- reduced-density amorphous InGaZnO₄ (ρ = 5.53 g cm⁻³), O atom (bonded to 2 In and 1 Ga at 1.88 to 2.13 Å), undefected host, quenched structure no. 4: LAK on r²SCAN geometries (remark: such values missed their lab check; a learned potential made the glass) nuclear quadrupole coupling constant C_Q of ¹⁷O 4.10 MHz